Computed values

Calculations on cubic HfTa3C4 (Pm-3m, no. 221) with r2SCAN yield a shear modulus of 228 GPa and a Young's modulus of 551 GPa.